At the r²SCAN level, w-BN (P63mc) shows a highest piezoelectric coupling k² for thickness-longitudinal vibration of 2.1 %, a largest d33 over all crystal orientations of 1.2 pC/N, an e33,max of 1.21 C m⁻², a maximum effective transverse piezoelectric coefficient e31,f of 0.73 C m⁻², a g33,max of 18.1 mV m/N and a maximum energy harvesting figure of merit e31,f²/ε of 8.9 GPa.